stannite-type Cu₂CdGeTe₄ by DFT-r2SCAN -> calculated largest Eg near the Fermi energy 0.439 eV, calculated energy gap between occupied and unoccupied states 0.158 eV
tetragonal Sc₆ZrSe₈ (space group I4/mmm), neutral missing selenium atom (5-fold site), 30-atom cell, from the pure elements by DFT-r2SCAN (remark: doubtful) -> ΔEf 3.9 eV
InVCGe (space group R3m), sheet, 3 layers by rev-vdW-DF2 (remark: doubtful) -> electron work function 4.1 eV
hexagonal Zr₅Si₄ (space group P6₃/mcm), germanium substitutional on silicon (13-fold site), 1 in 16 by DFT-HSE06 -> substitution energy -0.1 eV